| Crystal | Symmetry | Functional | Remark | Alloy formation enthalpy from the Cm parent compounds SnWO5 and GeWO5 [meV/atom] |
|---|---|---|---|---|
| SnGe2W3O15 | Cm | PBEsol | doubtful: the cell and its end members may not have kept one structure | -2.949 |